DFT results

formula & system & functional & remark & IAO-derived net atomic charge q(Ga) in the ground state [e] \\
\hline
Al$_{2}$O$_{3}$ (amorphous) on Ga$_{2}$O$_{3}$($\bar{2}$01) (β phase) & Ga atom (bonded to 5 O at 1.90 to 2.08 Å; 2.1 Å from the defect's centre; 7.0 Å into the β-Ga2O3 from the other interface) at an O vacancy (charge 0; 6.0 Å into the β-Ga2O3 from the interface) in a stack & hybrid DFT (HSE06) & one small model of the interface; the glass has partly ordered & 1.06 \\